Formula  System  Functional  Remark  Electric quadrupole coupling constant C_Q of the O-17 nucleus [MHz]
amorphous InGaZnO4 (cooled at 3 K/ps)  O atom (bonded to 2 In, 1 Ga and 1 Zn at 1.93 to 2.24 Å), defect-free, quenched sample 7  r2SCAN with semicore states  such values missed their lab check; a learned potential made the glass  3.16